DFT results

When the (111) surface of Tm4Zr3O12 in P-1 is calculated with band alignment in G0W0 (on r2SCAN's bands) (remark: 4f levels left out), the ionisation energy of the most stable surface (G₀W₀) is 7.98 eV and the EA (G0W0, most stable surface) is 1.48 eV.
We ran band alignment in G0W0 (on r2SCAN's bands) on Al2Sr3O6(001) surface in I4/mmm and found that its ionisation energy of the most stable surface (G₀W₀) is 5.25 eV and its EA (G0W0, most stable surface) is 0.67 eV.